crystal	space group	case	functional	remark	result
Ru2Ni3	Immm	-	PBEsol	-	formation energy 0.1 eV atom⁻¹
HgGaBr4	P-1	-	TASK	-	me* 2.22 m0
Ca2IrZnO6	C2/m	-	r2SCAN	-	V/N 12 Å^3/atom
Bi3InS2Te4	R3m	-	rev-vdW-DF2	doubtful: the gap is so narrow that the bands may be crossed or inverted	calculated energy band gap 0.1 eV
LiAgGa2Se4	I-4	-	TASK	-	harmonic average of the effective mass of holes over crystal directions 0.654 m0
Nb4Mo8IrRh3	Cm	under biaxial strain of +3% in the (001) plane, other dimensions fixed	r2SCAN	-	near-Fermi-level density of states (DOS, window half-width ≈ 0.4 eV) 1.065 states/eV per atom; strain energy per atom 50.22 meV per atom; mean biaxial stress (tension positive) 15.66 GPa
C13H10N4O5	C2	-1.5% biaxial strain in the (010) plane	r2SCAN+D3(BJ)	-	calculated lowest direct bandgap 2.088 eV
BaRh3Zn2	P6/mmm	(0001) biaxial strain, ε = -3.6%	r2SCAN+SOC	-	calculated energy band gap 0.0 eV